formula	theory	vacuum work function [eV]
(111)-oriented Ni	r2SCAN+rVV10	4.98